Computed values

Q: What does HSE12s give for a neutral Ca vacancy in Cs<sub>2</sub>CaSe<sub>2</sub> (space group C2/c) (supercell of 30 atoms) (remark: doubtful)?
A: The net μ<sub>spin</sub> per cell is 2 μ_B.